Computed values

crystal & space group & case & functional & total spin population on the Fe atoms [electrons] & total spin population on the Ga atoms [electrons] & total spin population on the O atoms [electrons] & total spin population on the Zn atoms [electrons] \\
\hline
beta-Ga2O3 & C2/m & Fe on Ga's site next to Zn on Ga's site, charge -1, spin 5/2, on the Ga site with 4 O at a mean 1.84 Å and the Ga site with 6 O at a mean 2.00 Å, about C1 symmetry & HSE06 hybrid DFT & 4.29 & 0.03 & 0.68 & 0.01 \\